compound & space group & system & functional & remark & result \\
\hline
monoclinic BiAsN & Cm & - & r2SCAN and r2SCAN+rVV10 & signs depend on the cell's orientation & EO coefficient r51 0.36 pm/V; EO coefficient r42 0.10 pm/V; EO coefficient r23 0.10 pm/V; EO coefficient r13 -0.08 pm/V \\
LiNdGe & P-62m & electrons & r2SCAN + spin-orbit coupling & The undoped crystal's own electrons and holes change the coefficient by 10 μV/K or more up to 10¹⁹ per cm³ at 300 K, up to 10²⁰ at 600 K and up to 10²⁰ at 900 K, and the second set's often at heavier doping and lower temperature too. Those values hang on the overlap, and on giving electrons and holes the same relaxation time. r2SCAN can close a real gap. In the DFT code and without spin-orbit coupling, HSE06 gives these bands no gap & Seebeck coefficient at 600 K and a carrier concentration of 1e+18 cm⁻³ -44 μV K⁻¹; Seebeck coefficient at 600 K and a carrier concentration of 1e+19 cm⁻³ -51 μV K⁻¹; Seebeck coefficient at 600 K and a carrier concentration of 1e+20 cm⁻³ -79 μV K⁻¹; Seebeck coefficient at 600 K and a carrier concentration of 1e+21 cm⁻³ -24 μV K⁻¹ \\
YBi(PO4)2 & I-4m2 & - & r2SCAN meta-GGA & - & ω_LO,max 1167 cm⁻¹ \\
BP3N6 & P21/c & at 300 K & r2SCAN meta-GGA & - & lattice heat conductivity 83 W/m·K; isotopically pure κ_ph 84 W/m·K; lattice thermal conductivity including grain-boundary scattering (100 nm grains) 24 W/m·K; lattice thermal diffusivity α_L 39 mm²/s; volumetric specific heat at constant volume 2.11 MJ/(m³ K); heat-capacity-weighted anharmonic phonon linewidth as a percentage of frequency 0.28 \\
Al4SnO7 & Pmn21 & - & r2SCAN meta-GGA & - & rms displacement u_rms of Al along [100] at T = 298 K 0.076 Å; r.m.s. amplitude of vibration of aluminum parallel to the b axis at 298 K 0.074 Å; rms displacement of Al along c at 298 K 0.080 Å; rms displacement u_rms of Sn along [100] at T = 298 K 0.088 Å; r.m.s. amplitude of vibration of tin parallel to the b axis at 298 K 0.091 Å; rms displacement of Sn along c at 298 K 0.087 Å \\
tetragonal LiGe & I41/a & - & r2SCAN + spin-orbit coupling & The undoped crystal's own electrons and holes change the coefficient by 10 μV/K or more up to 10²⁰ per cm³ at 300 K, up to 10²⁰ at 600 K and up to 10²⁰ at 900 K, and the second set's often at heavier doping and lower temperature too. Those values, of which some even have their sign reversed, hang on the overlap, and on giving electrons and holes the same relaxation time. r2SCAN can close a real gap. HSE06 gives these bands no gap & n_i(300 K) 1.5e+20 per cm³; n_i(600 K) 1.8e+20 per cm³; n_i(900 K) 2.5e+20 per cm³ \\
hexagonal DyCo(CN)6 & P63/mmc & - & r2SCAN meta-GGA & - & lattice vibrational free energy at 50 K 109 meV atom⁻¹; lattice vibrational free energy at 100 K 107 meV atom⁻¹; lattice vibrational free energy at 200 K 97 meV atom⁻¹; lattice vibrational free energy at 298 K 80 meV atom⁻¹; lattice vibrational free energy at 600 K -5 meV atom⁻¹; lattice vibrational free energy at 1000 K -166 meV atom⁻¹ \\
tetragonal ReGaSi & P4/nmm & holes in the valence band & r2SCAN + spin-orbit coupling & The undoped crystal's own electrons and holes change the coefficient by 10 μV/K or more up to 10¹⁸ per cm³ at 300 K, up to 10¹⁹ at 600 K and up to 10²⁰ at 900 K, and the second set's often at heavier doping and lower temperature too. Those values hang on the gap, and on giving electrons and holes the same relaxation time. HSE06 gives these bands a gap of 0.63 eV & Seebeck coefficient at 300 K and a carrier concentration of 1e+18 cm⁻³ 429 μV K⁻¹; Seebeck coefficient at 300 K and a carrier concentration of 1e+19 cm⁻³ 249 μV K⁻¹; Seebeck coefficient at 300 K and a carrier concentration of 1e+20 cm⁻³ 85 μV K⁻¹; Seebeck coefficient at 300 K and a carrier concentration of 1e+21 cm⁻³ 20 μV K⁻¹ \\
BiSbTe & Pnma & - & r2SCAN+rVV10 & without LO-TO splitting & highest phonon wavenumber at q = 0 (without LO–TO splitting) 173 cm⁻¹ \\
Ag2MnF8 & C2/m & - & r2SCAN+U & - & distance to the convex hull 39 meV atom⁻¹; ρ_calc 4.86 g/cm^3 \\
rhombohedral Sc3RhO6 & R-3 & - & r2SCAN meta-GGA & - & formation energy per atom -3.11 eV atom⁻¹ \\
triclinic BaCoRhO6 & P1 & - & r2SCAN+U & - & mean phonon frequency 364 cm⁻¹; Θ_D from the first moment of the phonon DOS 697 K; largest phonon DOS gap 91 cm⁻¹; E_ZPE 67.6 meV atom⁻¹; c_v at 298 K 0.428 kJ/(kg K) \\
Cu2Al2TeSe3 & C2 & at 600 K & r2SCAN meta-GGA & - & lattice contribution to the thermal conductivity parallel to a 2.7 W/m·K; phonon thermal conductivity along b 2.5 W/m·K; lattice thermal conductivity along the c axis 2.6 W/m·K \\
monoclinic BiS2 & C2/m & S 2p, reference: 2H-TaS2, in space group 194 & r2SCAN meta-GGA & - & core-electron binding energy (CEBE) measured from the VB top 161.12 eV; core-electron binding energy shift (ΔCEBE) 0.31 eV; initial-state contribution to the core-level shift 0.22 eV; final-state contribution to the core-level shift 0.09 eV \\
orthorhombic NaCdAs & Pnma & holes in the valence band & HSE06 + spin-orbit coupling & - & Seebeck coefficient at 300 K and a carrier concentration of 1e+18 cm⁻³ 372 μV K⁻¹; Seebeck coefficient at 300 K and a carrier concentration of 1e+19 cm⁻³ 245 μV K⁻¹; Seebeck coefficient at 300 K and a carrier concentration of 1e+20 cm⁻³ 117 μV K⁻¹; Seebeck coefficient at 300 K and a carrier concentration of 1e+21 cm⁻³ 40 μV K⁻¹ \\
rhombohedral ScF3 & R-3c & - & r2SCAN meta-GGA & - & electron Fröhlich parameter α_e 7.37; mean polar LO phonon energy 67 meV \\